Computed values

RbCrTeO6 (No. 149) | DFT (PBEsol) | magnetic moment 0.11 μB/atom
Sn2ZnO3 (P21/m) | HSE06 hybrid DFT (remark: doubtful) | electron effective mass 0.55 m_e
MnNi2Ga3 (No. 123) | DFT (PBEsol) (remark: not the ground state) | elastic constant C33 187.3 GPa | elastic constant C44 100.2 GPa | highest zone-centre vibration of the computed cell 262.4 cm⁻¹ | largest spin moment on one atom 2.262 μB | Poisson's ratio (Hill average) 0.327 | longitudinal speed of sound in a polycrystal 5.392 km/s
W2Mo5Co (No. 47) | PBEsol+DMFT | largest lasting moment of a d shell in the paramagnet 1.035 μB | largest instantaneous moment of a d shell 1.774 μB | mass enhancement of the quasiparticles 2.007
Y4CoCuS2 (Amm2), -3% biaxial strain in the (001) plane | SevenNet-0 (machine-learned potential) | volume 20.4 Å³/atom
C6H8N10O10 (No. 2), +1% (001) biaxial strain | r²SCAN+D3(BJ) (remark: doubtful) | hole mass (harmonic mean over directions) 2.739 m_e
Al4ZrGeS10 (No. 38), +1% (100) biaxial strain, out-of-plane dimension fixed | r2SCAN meta-GGA | hole mass (harmonic mean over directions) 0.561 m_e | energy relative to the unstrained cell 2.036 meV/atom | mean in-plane stress, positive in tension 1.639 GPa
Mo2Cr3C2 (No. 12), uniaxial strain ε = +2.4% along [100] | SevenNet-l3i5 (machine-learned potential) | energy relative to the unstrained cell 4.539 meV/atom | uniaxial stress, positive in tension 5.580 GPa
NpNi2 (No. 166), uniaxial strain ε = +1.5% along [0001] | DFT (PBEsol) | lattice constant a 4.848 Å | lattice constant c 12.31 Å | density 14.10 g/cm³ | mean distance to the nearest neighbour 2.569 Å | shortest distance from Ni to its first shell of neighbours 2.424 Å | longest distance from Ni to its first shell of neighbours 2.483 Å
monoclinic tungsten violet oxide, +0.75% (001) biaxial strain | HSE12 | calculated band gap 0.00 eV
CuAuInSn2 (No. 156) | DFT-LDA | bulk modulus 72 GPa
W2Ir4CuNi (P4/nmm), +3% biaxial strain in the (001) plane | MGGAC | density of states within about 0.4 eV of the Fermi level 0.573 states/eV per atom
W3Cr3C2N4 (No. 156) | r2SCAN meta-GGA | density 11.30 g/cm³ | mean distance to the nearest neighbour 2.097 Å | lattice constant a 2.906 Å | lattice constant c 15.82 Å | mean distance from the W site to its 6 nearest neighbours 2.191 Å
Li7Al (No. 2) | HSE06 hybrid DFT | formation energy -0.06 eV/atom
Si2CN4 (No. 41), -1.5% (010) biaxial strain | HSE06 hybrid DFT | calculated smallest direct gap 5.824 eV | energy relative to the unstrained cell 3.575 meV/atom | mean in-plane stress, positive in tension -2.908 GPa
AsOF (No. 4), +1% (010) biaxial strain | HSE12 | calculated smallest direct gap 6.074 eV
NaP3O8 (No. 12), uniaxial strain ε = -2% along [001] | HSE06 hybrid DFT | volume 11.2 Å³/atom
BaMnZnF6 (No. 149) | DFT (PBEsol) | volume 16.0 Å³/atom
VAu5As (No. 123) | DFT-LDA (remark: not the ground state) | bulk modulus 145 GPa
Cs2TlRhF6 (No. 225) | DFT (PBEsol) | median energy of the optical transitions 7.200 eV
TiPtSi (No. 189) | optPBE-vdW | elastic Debye temperature 395.6 K
FeCoPt5 (No. 160) | DFT (PBEsol) | volume 14.1 Å³/atom
IrNi3Ge2Si2 (No. 6) | DFT (PBEsol) | volume 13.1 Å³/atom
Mg3FeO4 (Cmmm) | HSE06 hybrid DFT (remark: not the ground state) | electron effective mass 0.35 m_e